[r2SCAN] (113)-oriented Sm2WC2 surface in P4_2/mnm: E_vac − EF = 3.44 eV
[r2SCAN] VCo2B4 in Immm: modulus of elasticity in shear = 212 GPa, Young's modulus (Y) = 519 GPa